At the r2SCAN meta-GGA level, the point defect Li$_\text{Cd}^{×}$ in hexagonal lithium cadmium borate (calculated in a cell of 36 atoms) shows a M$_{tot}$ per cell of 0.926 μ_B and a largest single-site spin moment (m$_{max}$) of 0.071 μ_B.
According to r2SCAN+D3(BJ), Cr substituting for Ge in GeS2 in P42/nmc (1 in 8) has a M$_{tot}$ per cell of 2 μ_B and a largest single-site spin moment (m$_{max}$) of 1.926 μ_B.
At the GGA-PBEsol level, Te substituting for Ir in IrN2 in P21/c (1 in 16) (remark: doubtful: the moment doesn't fit the electron count, so bands are partly filled on this k-mesh) shows a M$_{tot}$ per cell of 0.506 μ_B and a largest single-site spin moment (m$_{max}$) of 0.075 μ_B.
At the GGA-PBEsol level, the point defect V$_\text{H}^{×}$ (12-fold site) in Ca$_4$Mg$_3$H$_{14}$ in No. 189 (calculated in a cell of 63 atoms) shows a M$_{tot}$ per cell of 1 μ_B and a largest single-site spin moment (m$_{max}$) of 0.047 μ_B.